Computed values

Task: estimate the PBEsol result for tin cluster containing 4 atoms, supported on silver(111) (most stable configuration found, no reaction with the surface) (remark: the same calculation in r2SCAN+rVV10 missed its lab check).
Answer: −E_form per atom of the adsorbed cluster, relative to isolated adatoms (positive = stable) 0.58 eV, detachment energy of one atom to an isolated adatom 0.80 eV and E_frag (2 + 2 atoms, fragments adsorbed) 0.98 eV

Task: estimate the DD-RSH-CAM result for C incorporated on the S sublattice (CS) in ordered GeSe0.25S0.75 (P-1, triclinic) (alloy with ordered site occupancy, 2i crystallographic site with 3 adjacent germanium atoms, 2.43 Å away on average) (remark: a charge may not be stable).
Answer: ZPL energy for electron capture by the -1 charge state 1.09 eV, E_rel (e⁻ capture at q = -1) 0.25 eV, ⟨ħω⟩ (e⁻ capture, initial q = -1) 31 meV, lower bound to the Huang-Rhys S factor for electron capture at a centre in charge state -1 8.2, classical electron capture barrier for charge state -1 0.69 eV and peak emission energy E_em for electron capture at charge -1 (if radiative) 0.83 eV

Task: estimate the HSE06 result for an O vacancy with added NH near the interface of amorphous SiO2 on amorphous InGaZnO4 (6.4 Å into the amorphous InGaZnO4 from interface 1) (remark: one site in one model; shallow levels aren't counted; the passivant doesn't stay bonded at the defect; a nearby site is lower; a lower state of another sort isn't counted; includes a wider rearrangement of the stack; a more oxidized form may be more stable).
Answer: stable defect charge at E_F − E_V = 0, with E_V that of a-InGaZnO4 6 e

Q: What does HSE06 give for Mo on Ti's site in rutile TiO2 (P42/mnm) (charge +1, spin 1/2, about Cs symmetry, nucleus: Mo with 6 O at 1.79 to 2.09 Å, part of the defect and with the most spin) (remark: transition-metal guests' couplings missed their lab check; its structure isn't quite that of the measured centre; the orbital term is left out, and may be large)?
A: The ⁹⁵Mo Fermi contact coupling is 74.5 MHz and the anisotropic ⁹⁵Mo hyperfine constant b (A∥ = a + 2b) is 34.1 MHz.

Task: estimate the rev-vdW-DF2//r²SCAN+rVV10 result for the reaction YCl3(py)2* + 3 H* (on O) → Y vacancy holding 3 H + YCl3(py)2(g) (py = pyridine) at a top Y atom (originally bonded to 5 O) on clean Y2O3(111) slab with the bixbyite structure (1.94 nm^2 surface supercell) (remark: not checked against measurements; a state may be metastable).
Answer: desorption energy of the volatile etch product 5.29 eV

Task: estimate the r²SCAN-D4//ωB97X-D3(BJ) result for the reactant complex (RC) for the ligand-exchange reaction NbBr5 + SiH(CH3)3 → NbHBr4 + SiBr(CH3)3 in the gas phase (singlet spin state) (remark: not checked against measurements).
Answer: H(298 K) − ΣH(free reactants, 298 K) -42.6 kJ mol⁻¹

Q: What does r²SCAN on r²SCAN+rVV10 geometries give for the reaction B-O + HBr → B-Br + H-O of one molecule with one B-O bond in Si28B6P4O75 model of BPSG with three B and two P for every 14 Si (mean value for 3 representative bonds) (remark: the same calculation in r2SCAN+rVV10 missed its lab check on reaction energies; the glass is a bond-switching model; at some sites the attacked bond doesn't fully break)?
A: The reaction energy relative to the gas-phase molecule and the pristine glass (negative = exothermic) is 1.02 eV.

Task: estimate the HSE06 on r²SCAN geometries result for interstitial Ca at the 90° Shockley partial in Si (Fd-3m) (Burgers vector 1/6⟨112⟩, line along ⟨110⟩, glide plane (111), core structure: glide set, with the single-period reconstruction, one defect per 15.4 Å of line) (remark: the same calculation in r2SCAN missed its lab check; the clean core has a lower form, which was corrected for).
Answer: defect–dislocation binding energy for q = +2, positive for attraction 2.04 eV and defect–dislocation binding energy for q = +1, positive for attraction 2.17 eV

Task: estimate the r²SCAN on HSE06 geometries result for Ba on Hf's site next to interstitial F in monoclinic HfO2 (P21/c) (charge 0, spin 1/2, about C1 symmetry, nucleus: O with 1 O at 1.45 Å, 2 Hf at 2.09 to 2.77 Å and 1 Ba at 2.70 Å, part of the defect, 4.78 Å from the atom with the most spin) (remark: a lower, rearranged state exists).
Answer: C_Q(¹⁷O) -19.9 MHz and spin density integrated over the atom's Voronoi cell 0.009 electrons

Q: What does r²SCAN ΔSCF on r²SCAN+rVV10 geometries give for a surface In atom (bonded to 3 As, and to I of the adsorbate; 0.3 Å below the adsorbate-free surface's top heavy atom) beside reacted SiH2I2 (split into H2ISi (on As) and I (on In)) on clean In0.5Ga0.5As(110) (adsorbed at an areal density of 0.69/nm²) (remark: its lab check passed, but had no case like this; the alloy is an ordered stand-in; other products may be lower)?
A: The binding energy offset of the indium 3d5/2 photoemission peak from the substrate's own peak is 0.22 eV, the initial-state contribution to the In 3d5/2 core-level shift relative to the substrate peak is 0.02 eV and the In 3d5/2 XPS shift due to final-state effects, measured from the substrate's own peak is 0.20 eV.

Q: What does optB88-vdW//rev-vdW-DF2 give for the reaction Mo((CH3)3CN)2Cl2* + Zn* → Mo((CH3)3CN)2Cl* + ZnCl* on Mo(110) precovered with 14.3 Zn per nm² (cell cross-section 1.75 nm^2) (remark: the same calculation in rev-vdW-DF2 missed its lab check on clean surfaces' barriers; the clean surface was searched harder than the layer)?
A: The ΔE_a,app (covered − clean), with gas-phase reference states is 4.01 eV.

Task: estimate the r2SCAN result for Zn incorporated on the Cu sublattice (ZnCu) in cuprite (Cu2O) (defect charge of -1) (remark: such values missed their lab check).
Answer: initial-state O 1s BE shift vs. the perfect crystal (avg. of 2 atoms, 2.0 Å from defect center) -0.78 eV, initial-state O 1s BE shift vs. the perfect crystal (avg. of 2 atoms, 3.2 Å from defect center) -0.58 eV and initial-state O 1s core-level shift ΔE_B with respect to the perfect crystal for the atom at 3.4 Å from the defect centre -0.45 eV